Calculated properties

With r²SCAN, initial state alone, we obtain for Cu3SbSe4 (I-42m) (element: Cu) a mean initial-state estimate of the Cu 2p3/2 binding energy of 931.84 eV and a range of the initial-state estimates of Cu 2p3/2 over the sites of 0.00 eV.